{"formula": "Cu₅O₈", "sg": "F4̄3m, No. 216", "xc": "DFT-LDA", "density of states within about 0.4 eV of the Fermi level [states/eV per atom]": 1.109, "largest spin moment on one atom [μB]": 0.002}
{"formula": "InPdPtY", "sg": "P6₃mc, No. 186", "xc": "GGA-PBEsol", "density of states within about 0.4 eV of the Fermi level [states/eV per atom]": 0.532}
{"formula": "Hf₂NiSi₂", "sg": "P4/mbm, No. 127", "case": "neutral V_Si, 30-atom host supercell", "xc": "HSE06 hybrid DFT", "density of states within about 0.4 eV of the Fermi level [states/eV per atom]": 0.297}
{"formula": "AgAlCuSc", "sg": "F4̄3m, No. 216", "xc": "AM05", "density of states within about 0.4 eV of the Fermi level [states/eV per atom]": 0.408}
{"formula": "AuCu2Zn", "sg": "I4/mmm", "case": "Pd substituting for Au, 1 in 8", "xc": "HSE06 hybrid DFT", "density of states within about 0.4 eV of the Fermi level [states/eV per atom]": 0.234}
{"formula": "2H-NbSe₂", "sg": "P6₃/mmc, No. 194", "xc": "r2SCAN+rVV10", "density of states within about 0.4 eV of the Fermi level [states/eV per atom]": 0.711}
{"formula": "tetragonal O₄V₂Zn", "case": "K_V, 1/8 substitution", "xc": "GGA-PBEsol", "remark": "not the ground state", "density of states within about 0.4 eV of the Fermi level [states/eV per atom]": 0.567, "spin polarisation near the Fermi level [%]": 78.71, "net spin moment of the cell [μB]": 11.9, "largest spin moment on one atom [μB]": 1.439}
{"formula": "CaIr₂Si₂Sr", "sg": "P4mm, No. 99", "case": "neutral V_Ca, 24-atom host supercell", "xc": "optB88-vdW", "density of states within about 0.4 eV of the Fermi level [states/eV per atom]": 0.486}
{"formula": "LuPt₂Si₂", "sg": "P4/nmm, No. 129", "case": "neutral Luᵢ, 30-atom host supercell", "xc": "r2SCAN meta-GGA", "density of states within about 0.4 eV of the Fermi level [states/eV per atom]": 0.322}
{"formula": "I₃Ru", "sg": "P3̄1m, No. 162", "case": "Co_Ru, 1/6 substitution", "xc": "r2SCAN meta-GGA", "density of states within about 0.4 eV of the Fermi level [states/eV per atom]": 0.685, "spin polarisation near the Fermi level [%]": -56.73, "net spin moment of the cell [μB]": 4.941, "largest spin moment on one atom [μB]": 0.654}
{"formula": "ordered Ge₂.₅Si₁.₅C₃", "sg": "Cm, No. 8", "case": "P_Ge (site 5 of 5), 1/20 substitution", "xc": "DFT-LDA", "density of states within about 0.4 eV of the Fermi level [states/eV per atom]": 0.145}
{"formula": "Ca₃La₅Se₈", "sg": "R3̄m, No. 166", "case": "neutral V_Ca, 32-atom host supercell", "xc": "GGA-PBEsol", "density of states within about 0.4 eV of the Fermi level [states/eV per atom]": 0.430}
{"formula": "Al₂CuTi", "sg": "P1, No. 1", "case": "neutral Cu_Al (next to 9 Al and 3 Cu), 36-atom host supercell", "xc": "HSE06 hybrid DFT", "density of states within about 0.4 eV of the Fermi level [states/eV per atom]": 0.511}
{"formula": "Au₃NiPd₂Sn₆", "sg": "C2/m, No. 12", "xc": "GGA-PBEsol", "density of states within about 0.4 eV of the Fermi level [states/eV per atom]": 0.400}
{"formula": "FeSi₂", "sg": "P4/mmm, No. 123", "case": "Pb_Si, 1/16 substitution", "xc": "HSE06 hybrid DFT", "density of states within about 0.4 eV of the Fermi level [states/eV per atom]": 0.283}
{"formula": "Zr3RhGa5", "sg": "P31m", "case": "neutral Rh interstitial, 27-atom cell", "xc": "MGGAC", "density of states within about 0.4 eV of the Fermi level [states/eV per atom]": 0.361}
{"formula": "GaN₂NiTi₄", "sg": "P6̄m2, No. 187", "case": "In_Ga, 1/4 substitution", "xc": "DFT-LDA", "density of states within about 0.4 eV of the Fermi level [states/eV per atom]": 0.652}
{"formula": "InNi₃Se₂Sn", "sg": "R3̄m, No. 166", "xc": "r2SCAN meta-GGA", "density of states within about 0.4 eV of the Fermi level [states/eV per atom]": 0.486}
{"formula": "AgLa₄Zn₃", "sg": "P4/mmm, No. 123", "case": "Zr_La (next to 4 Ag, 6 La and 4 Zn), 1/16 substitution", "xc": "HSE06 hybrid DFT", "density of states within about 0.4 eV of the Fermi level [states/eV per atom]": 0.786}
{"formula": "La₂MgSi₂", "sg": "P4/mbm, No. 127", "case": "Ce_La, 1/12 substitution", "xc": "DFT-LDA", "density of states within about 0.4 eV of the Fermi level [states/eV per atom]": 0.877, "net spin moment of the cell [μB]": 0.002, "largest spin moment on one atom [μB]": 0.005}
{"formula": "AgSb₃", "sg": "R3̄m, No. 166", "case": "neutral V_Ag, 52-atom host supercell", "xc": "HISS", "density of states within about 0.4 eV of the Fermi level [states/eV per atom]": 0.426}
{"formula": "PtSe₆SnZr", "sg": "P3m1, No. 156", "case": "Ga_Pt, 1/4 substitution", "xc": "rev-vdW-DF2", "density of states within about 0.4 eV of the Fermi level [states/eV per atom]": 0.248}
{"formula": "CrMo₇N₈", "sg": "P3m1, No. 156", "case": "Bi_Mo (site 3 of 3), 1/14 substitution", "xc": "r2SCAN meta-GGA", "density of states within about 0.4 eV of the Fermi level [states/eV per atom]": 0.377, "spin polarisation near the Fermi level [%]": -17.23, "net spin moment of the cell [μB]": 4.18, "largest spin moment on one atom [μB]": 2.155}
{"formula": "FeHfP", "sg": "Pnma, No. 62", "case": "C_P, 1/8 substitution", "xc": "GGA-PBEsol", "density of states within about 0.4 eV of the Fermi level [states/eV per atom]": 0.686}
{"formula": "CoCuIn₂", "sg": "P6/mmm, No. 191", "xc": "GGA-PBEsol", "density of states within about 0.4 eV of the Fermi level [states/eV per atom]": 0.710, "spin polarisation near the Fermi level [%]": -51.09, "largest spin moment on one atom [μB]": 1.039}
{"formula": "CN₂O₂Yb₂", "sg": "P3̄m1, No. 164", "case": "S_N, 1/8 substitution", "xc": "r2SCAN-L", "density of states within about 0.4 eV of the Fermi level [states/eV per atom]": 0.297}
{"formula": "ordered Ge₁.₅Si₃.₅C", "sg": "Cm, No. 8", "case": "N_C (next to 2 Ge and 2 Si), 1/6 substitution", "xc": "r2SCAN meta-GGA", "density of states within about 0.4 eV of the Fermi level [states/eV per atom]": 0.090}
{"formula": "GdNiZn", "sg": "P31m, No. 157", "xc": "HSE06 hybrid DFT", "density of states within about 0.4 eV of the Fermi level [states/eV per atom]": 0.528, "spin polarisation near the Fermi level [%]": 7.73, "largest spin moment on one atom [μB]": 7.174}
{"formula": "Se₈Ta₅", "sg": "C2/m, No. 12", "xc": "r2SCAN meta-GGA", "density of states within about 0.4 eV of the Fermi level [states/eV per atom]": 0.506}
{"formula": "C₄Ta₇Zr", "sg": "P3m1, No. 156", "xc": "GGA-PBEsol", "density of states within about 0.4 eV of the Fermi level [states/eV per atom]": 0.448, "highest zone-centre vibration of the computed cell [cm⁻¹]": 677.7}
{"formula": "GaSc₄SeTe₂", "sg": "P2/m, No. 10", "case": "neutral Teᵢ, 32-atom host supercell", "xc": "r2SCAN meta-GGA", "remark": "doubtful: a label or description may not fit the structure that was computed", "density of states within about 0.4 eV of the Fermi level [states/eV per atom]": 0.454}
{"formula": "Co2PdPtNi5", "sg": "Cm", "xc": "rMS-RPBEl", "density of states within about 0.4 eV of the Fermi level [states/eV per atom]": 0.979, "spin polarisation near the Fermi level [%]": -66.14, "largest spin moment on one atom [μB]": 1.996}